First-principles data

| compound | system | theory | remark | initial-state Ga 1s core-level binding energy shift relative to the Ga average in the defect-free film [eV] | initial-state Ga 1s core-level binding energy shift relative to the same atom in the defect-free structure [eV] |
|---|---|---|---|---|---|
| amorphous In-Ga oxide (In:Ga = 1:5) | Ga atom (bonded to 5 O; 3.97 Å from the defect) at an O vacancy with one H 3.2 Å away (charge -1; as H on metal; the missing O was bonded to 3 Ga; the metals nearest to the vacant site are Ga at 1.6 Å, In at 1.8 Å, Ga at 2.1 Å, Ga at 3.1 Å and Ga at 3.4 Å) | r2SCAN | not checked against measurements; a learned potential made the glass; metals trap two of the electrons, and in HSE06 such forms are almost never as stable as charge +1; without the cell's charged background, about 0.2 eV higher per unit of positive charge; with the core hole its sign may differ | 0.08 | -0.18 |